According to PET-MAD-S 1.6 (machine-learned potential), ordered Mg0.25Cd0.5Zn0.25Te (Pmm2, orthorhombic) has a volume of 33.0 Å³/atom.
According to DFT (PBEsol), Ca2AuP (R3m, rhombohedral) (remark: doubtful: the gap is so narrow that the bands may be inverted) has a mean electron mass of 0.46 m_e.